r2SCAN+rVV10 predicts that I-covered RuAl(110) at a coverage of 4.0 I atoms/nm², starting from the clean surface (surface unit cell of 1.00 nm²) (remark: from a provisional projection; r2SCAN+rVV10's magnetism here may be an artefact) has an I-Ru ICOHP (avg.), added I attached to 2 Ru of -1.78 eV and an avg. I-Ru bond order from ICOBI, added I on 2 Ru of 0.35.